Simulation summary

Within r²SCAN, a NiRhB(1 0 0) slab (Pnma) (without spin polarization) is found to have a work function Φ of 5.00 eV.

The (01-15) surface of Sc4ZrO (R-3m) was studied in r²SCAN, where its work function Φ equals 3.36 eV.

Within r²SCAN, the (111) surface of L12 YPt3 (Pm-3m) is found to have a work function Φ of 4.35 eV.

Within r²SCAN, a LiY₆Ni₂(1 0 0) slab (Immm) is found to have a work function Φ of 3.05 eV.

Within r²SCAN, a C15 Laves phase BaPt₂(1 1 1) slab is found to have a work function Φ of 2.42 eV.

Within r²SCAN, a Pd₅GeSb(1 1 2) slab (P4/mmm) is found to have a work function Φ of 4.81 eV.

Within r²SCAN, the (013) surface of Fe2CuGe2 (Pmma) is found to have a work function Φ of 4.57 eV.

a CaPdAlSi₂(1 1 2) slab (I4̄m2) was studied in r²SCAN, where its work function Φ equals 4.30 eV.

Within r²SCAN, the (041) surface of MoBe (Cmcm) is found to have a work function Φ of 4.50 eV.

Within r²SCAN, the (20-1) surface of Hf3CoGe3 (C2/m) (no spin) is found to have a work function Φ of 3.52 eV.

Within r²SCAN, a CaBe2Ge2-type SrPd₂Sb₂(1 0 3) slab is found to have a work function Φ of 3.93 eV.

a ScNb₂B₆(112̄1) slab (P6/mmm) was studied in r²SCAN, where its work function Φ equals 4.34 eV.

a LaAl(1 0 0) slab (Cmcm) was studied in r2SCAN+rVV10, where its work function Φ equals 2.42 eV.

Within r2SCAN+rVV10, a SrZnBi₂(1 1 2) slab (I4/mmm) is found to have a work function Φ of 3.56 eV.

Within r²SCAN, the (312) surface of Cu4Zn3Ga (P4/mmm) is found to have a work function Φ of 4.47 eV.

Within r²SCAN, a Pr₂Rh₂Cu(1 3 1) slab (Cmce) is found to have a work function Φ of 3.22 eV.

The (001) surface of BaPd2Bi (Pmmn) was studied in r²SCAN, where its work function Φ equals 1.94 eV.

a Hf₃Si₂(3 1 0) slab (P4/mbm) was studied in r2SCAN+rVV10, where its work function Φ equals 4.01 eV.

a CaCu₃Ga₂(202̄1) slab (P6/mmm) was studied in r²SCAN, where its work function Φ equals 3.62 eV.

Within r2SCAN+rVV10, the (11-3) surface of Fe5B2 (C2/c) is found to have a work function Φ of 4.47 eV.

Within r²SCAN, the (110) surface of Ba4Bi3O10 (I4/mmm) is found to have a work function Φ of 4.46 eV.

Within r²SCAN, a HoPt₄B(101̄2) slab (P6/mmm) is found to have a work function Φ of 4.69 eV.

Within r²SCAN, a V₄Zn₅(1 1 0) slab (I4/mmm) is found to have a work function Φ of 4.23 eV.

Within r²SCAN, a CaCu₃S₃(112̄3) slab (R3̄) is found to have a work function Φ of 4.77 eV.